Task: estimate the HSE06 on r2SCAN geometries result for an In atom (bonded to 5 O; 3.54 Å from the defect) at interstitial H (charge +1; as a hydroxyl; nearest metals Ga at 2.3 Å, Zn at 2.4 Å, Zn at 2.5 Å, Ga at 2.6 Å and Zn at 3.2 Å) in amorphous InGaZnO4 (cooled at 3 K/ps) (remark: such values missed their lab check, which had only other elements; a learned potential made the glass).
Answer: ¹¹⁵In NQCC (C_Q) 268 MHz